Calculations on the (100) surface of Sr4TiNb3O12 (space group Im-3m) with r²SCAN yield a surface energy of 1.28 J/m².
With r²SCAN, we obtain for the (101) surface of IrAlSi (space group Aea2) (remark: may be polar) a surface energy of 1.71 J/m².
With r2SCAN+rVV10, we obtain for the (11-1) surface of LiMoOCl2F3 (space group C2/m) a surface energy of 0.12 J/m².
With r²SCAN, we obtain for the (110) surface of CdZnSb3As (space group P41) a surface energy of 0.47 J/m².
With r²SCAN, we obtain for the (01-11) surface of HfZr3N4 (space group P3m1) a surface energy of 2.11 J/m².
Calculations on the (21-31) surface of HfSnO3 (space group R3m) with r²SCAN yield a surface energy of 0.97 J/m².
With r²SCAN, we obtain for the (101) surface of CaV2O6 (space group I4mm) a surface energy of 0.39 J/m².
With r2SCAN+rVV10, we obtain for the (110) surface of Cs2PtTe2 (space group Immm) a surface energy of 0.29 J/m².